Calculated properties

At the rev-vdW-DF2 level, the band of the Ge-Si stretch of SiH2 bonded to Cl and Ge (mixed with the motion of the slab's own bonds; one mode per cell) at the reacting site after the step SiH2Cl2(g) → SiH2Cl* + Cl* (at two bonded surface atoms (bare Ge and bare Ge)) on Si(110) with adsorbed H covering the rest of the surface (1.3 nm² surface cell) (remark: not checked against measurements; the product may have lower forms; less sure, as it couples to atoms that were held) shows an infrared band strength per cell for out-of-plane polarisation of 0.0 km/mol.

At the DFT-PBEsol level, the band of the symmetric Si-O stretch of O bonded to C and Si (mixed with the motion of the slab's own bonds; the lower in wavenumber of 2 such; one mode per cell) at the reacting site after the step O-H* + SiPh(OMe)3 → O-SiPh(OMe)2* + MeOH on hydroxylated α-cristobalite SiO$_{2}$(101) (single silanols, 4.9 OH/nm²) (1.6 nm² surface cell) (remark: not checked against measurements; the product may have lower forms; less sure, as it couples to atoms that were held; rough, from few k-points) shows an in-plane infrared intensity I$_{x}$ + I$_{y}$ per cell of 93 km/mol.